Simulation summary

Within r2SCAN+rVV10 shifted to the HSE06 gap, Na2ThTe3 in C2/m is found to have a calculated E_onset − E_g of 0.40 eV, an energy at which direct absorption first reaches 10 per micrometre of 2.90 eV, an α at 589 nm (direct transitions only) of 0.00 per μm and an ideal PCE at 0.5 μm absorber thickness (direct transitions only) of 8.5 %.
Ca2Ni3RuSi4 in P-4m2 was studied in r²SCAN, where its Ca 3d partial density of states at the Fermi level per eV per Ca atom equals 0.35, its Ni 3d partial density of states at the Fermi level per eV per Ni atom equals 0.38, its Ru 4d partial density of states at the Fermi level per eV per Ru atom equals 0.50 and its Si 3p partial density of states at the Fermi level per eV per Si atom equals 0.34.
Within r²SCAN, Ba2SrCu2 in P4/mbm is found to have an absorptive part of the interband relative permittivity at 0.5 eV of 59, an absorptive part of the interband relative permittivity at 0.75 eV of 47, an absorptive part of the interband relative permittivity at 1 eV of 34, an absorptive part of the interband relative permittivity at 1.25 eV of 23, an absorptive part of the interband relative permittivity at 1.5 eV of 16 and an absorptive part of the interband relative permittivity at 2 eV of 8.8.
C28H28CdCl2N8 in P-1 was studied in HSE06, where its calculated energy gap equals 4.88 eV.
Sc6CoAs2 in P-62m was studied in r²SCAN, where its average interband ε₂ between 800 and 2500 nm equals 26.
BaSr2As in R3m was studied in r2SCAN+rVV10, where its plasma frequency equals 0.39 eV, its root mean square (RMS) electron velocity on the Fermi surface equals 2.61 ×10⁵ m/s, its ρ_0λ product equals 883 ×10⁻¹⁶ Ω m², its lowest free-carrier plasma energy equals 0.28 eV, its largest principal plasma frequency equals 0.44 eV and its ρ × λ (best axis) equals 735 ×10⁻¹⁶ Ω m².
V2MnCoIr2Al2 in P-4m2 was studied in r²SCAN, where its formation enthalpy equals -0.62 eV atom⁻¹.
Within r²SCAN, MgZrZnIn in Pmmm is found to have a calculated energy gap of 0.00 eV.
Within r²SCAN, RaSr2F6 in I4/mmm is found to have an occupation n_2p per F atom of 5.8 and an occupied F 2p band centre relative to the VBM of -0.91 eV.
Within r²SCAN, Mg2In3VS8 in R-3m is found to have a G of 28.3 GPa, an E of 75.3 GPa, a Poisson's ratio of 0.33, a ρ_calc of 3.82 g/cm^3, a bulk modulus of 75.0 GPa and a universal anisotropy index (5G_V/G_R + K_V/K_R − 6) of 0.96.
Within r²SCAN, TiMn6Ge6 in P6/mmm is found to have a plasma frequency of 2.97 eV, a root mean square (RMS) electron velocity on the Fermi surface of 3.94 ×10⁵ m/s, a ρ_0λ product of 24.4 ×10⁻¹⁶ Ω m², a lowest free-carrier plasma energy of 2.46 eV, a largest principal plasma frequency of 3.79 eV and a ρ × λ (best axis) of 17.0 ×10⁻¹⁶ Ω m².
EuSi (europium monosilicide) in Cmcm was studied in r²SCAN, where its N(E_F) equals 0.82 per eV per atom.